| Formula | System | Functional | Remark | Result |
|---|---|---|---|---|
| bare C54-TiSi2(001) | C atom (bonded to 3 H and N; one of 4 alike) of intact adsorbed SiMe2(NMe2)2, coverage 0.64 per nm² | RPBE ΔSCF on r2SCAN+rVV10 geometries | not checked against measurements; the thin slab distorts; the surface is metastable, as it has a lower form | core-level C 1s binding-energy shift (relative to C bonded to 3 H and N in gaseous SiMe2(NMe2)2, after adding the adsorbate-free surface's work function) -1.04 eV |
| c-Si | Al–Au complex (Al_{Si}–Au_{Si}), M_tot = 1 μ_B at q = +1, M_tot = 2 μ_B at q = 0 | r2SCAN meta-GGA | the spin is unsure; depends on the cell's size; such values missed their lab check | emission width at 0 K (electron capture at charge +1) 0.06 eV |
| clean Co(0001) surface | reaction Ru(tmm)(CO)3 → C7H5O3Ru* + H* (by C-H scission; Ru(tmm)(CO)3 = tricarbonyl(trimethylenemethane)ruthenium) at a full inhibitor layer of 3-hexyne (bound by hexyne → C6H9* + ½ H2; 3.4 per nm²), cell footprint 1.47 nm², gas pressure set to 10 Pa | transition-state theory on r2SCAN+rVV10 | not checked against measurements; from a constrained structure, not a true saddle; the top may be a constrained point on the way into the layer; with estimated vibrations | Arrhenius activation energy of the reaction from the adsorbed state (250 °C) 2.28 eV; log10 of the prefactor of the reaction from the adsorbed state in s⁻¹ (250 °C) 11.3; log10 of the rate constant of the reaction from the adsorbed state in s⁻¹ (250 °C) -10.7; log10 of the reverse rate constant in s⁻¹ (250 °C) 9.0; log10 of the reaction probability per collision (250 °C) -24.4 |
| the reaction HCl* → Cl* + H* on Al/Ni-terminated NiAl(110) | - | RPBE//rev-vdW-DF2 | not checked against measurements | reaction energy (each species adsorbed separately) -0.75 eV |